[r2SCAN] Mg2YSiGe (Cmme), 2 + 2 superlattice: mean distance from Si to its 5 nearest neighbours = 2.642 Å
[PBEsol] Fe3Cd (Pm-3n): formation energy = 0.39 eV per atom
[optB86b-vdW] orthorhombic nickel germanide: formation energy = -0.33 eV per atom
[LDA] TiNb (P-6m2), 1 + 1 superlattice: density of states within about 0.4 eV of the Fermi level = 1.340 states/eV per atom
[WC] YCu3AsP (P3m1), 1 + 1 superlattice (remark: doubtful: it includes the strain energy of another functional's geometry): formation energy = -0.56 eV per atom
[PBEsol] BiSbTe2Se2 (Cm), 1 + 1 superlattice: density = 6.419 g/cm³, mean distance to the nearest neighbour = 2.709 Å, lattice constant a = 16.38 Å, lattice constant b = 4.244 Å, lattice constant c = 5.908 Å, β of the conventional cell = 110.5 °
[PBEsol] ordered W0.5Mo0.5Rh (P4/mmm): volume = 14.4 Å³ per atom
[r2SCAN] ordered MoAs0.5P0.5 (Pmm2), 3 + 3 superlattice: density of states within about 0.4 eV of the Fermi level = 0.422 states/eV per atom
[PET-MAD-S 1.6 (machine-learned potential)] Ti2MoRu4Ag (P4/mmm): volume = 14.7 Å³ per atom
[PBEsol] hexagonal La2O3 (P-3m1) (remark: doubtful): hole mass (harmonic mean over directions) = 1.557 m_e
[optB88-vdW] TaSbRh6 (P4/mmm), 1 + 1 superlattice: calculated band gap = 0.00 eV
[PET-OMat-S (machine-learned potential)] Li3AgH4Se4 (P2): volume = 19.2 Å³ per atom